Calculated properties

all-amorphous Al2O3-on-InGaZnO4 stack, O vacancy with added S (charge 0; 2.6 Å into the amorphous InGaZnO4 from the interface; nearest its centre are S at 0.0 Å, Ga at 2.2 Å and Zn at 2.3 Å) in a stack by PBEsol on HSE06 geometries (remark: atoms' shifts narrowly missed their lab check; one small model of the interface) => initial-state Ga 2p binding-energy shift caused by the defect (one atom 2.2 Å from the defect's centre) 0.40 eV, initial-state Zn 2p binding-energy shift caused by the defect (one atom 2.3 Å from the defect's centre) 0.42 eV, initial-state Ga 2p binding-energy shift caused by the defect (one atom 2.5 Å from the defect's centre) 0.26 eV, initial-state Ga 2p binding-energy shift caused by the defect (one atom 2.6 Å from the defect's centre) 0.00 eV, initial-state Zn 2p binding-energy shift caused by the defect (one atom 2.8 Å from the defect's centre) -0.03 eV, initial-state O 1s binding-energy shift caused by the defect (one atom 2.8 Å from the defect's centre) -0.36 eV
all-amorphous Al2O3-on-In3GaZn2O8 stack, O vacancy (charge 0; 1.1 Å into the amorphous In3GaZn2O8 from the interface; nearest its centre are Ga at 1.8 Å, In at 1.9 Å and O at 2.7 Å) in a stack by PBEsol on HSE06 geometries (remark: atoms' shifts narrowly missed their lab check; one small model of the interface; includes a wider rearrangement of the stack; atoms move off their sites) => initial-state Ga 2p binding-energy shift caused by the defect (one atom 3.4 Å from the defect's centre) -0.30 eV, initial-state O 1s binding-energy shift caused by the defect (one atom 3.4 Å from the defect's centre) -0.04 eV, initial-state Al 2p binding-energy shift caused by the defect (one atom 3.4 Å from the defect's centre) -0.02 eV, initial-state Al 2p binding-energy shift caused by the defect (one atom 3.6 Å from the defect's centre) 0.14 eV, initial-state O 1s binding-energy shift caused by the defect (one atom 3.6 Å from the defect's centre) 0.04 eV, initial-state Zn 2p binding-energy shift caused by the defect (one atom 4.5 Å from the defect's centre) 0.04 eV